{"compound": "amorphous indium gallium zinc oxide with an atomic ratio of In:Ga:Zn = 1:1:4", "system": "O atom (bonded to 1 In and 3 Zn; 3.42 Å from the defect) at interstitial H (charge -1; as a hydroxyl; nearest metals Zn at 2.5 Å, Zn at 2.5 Å, In at 2.7 Å, Zn at 2.7 Å and Zn at 2.8 Å)", "method": "r2SCAN", "remark": "not checked against measurements; a learned potential made the glass; metals trap two of the electrons, and in HSE06 such forms are almost never as stable as charge +1; includes a lasting rearrangement of the glass; without the cell's charged background, about 0.2 eV higher per unit of positive charge; with the core hole its sign may differ", "initial-state O 1s binding energy relative to the average for oxygen in the defect-free film [eV]": 0.18, "initial-state O 1s core-level shift (CLS) from the same atom's binding energy in the pristine structure [eV]": 0.26}
{"compound": "hexagonal AlN (P63mc) with Ge substituting for 2.78% of the Al atoms (1.3×10²¹ cm⁻³)", "system": "periodically repeated neutral dopants, lattice constants fixed at the undoped r2SCAN values, no SOC", "method": "TASK on r2SCAN geometries", "remark": "not checked against measurements; the conduction band edge is ill-defined", "doping-induced energy shift of the lowest sublevel of the split minority-spin conduction band minimum [eV]": -0.848, "spectral weight of the lowest level of the split conduction band edge (minority spin) [%]": 39, "change in energy with doping of the next-to-lowest level split from the bottom of the conduction band, for minority spin [eV]": 0.374, "spectral weight of the second-lowest minority-spin level derived from the conduction-band edge [%]": 60}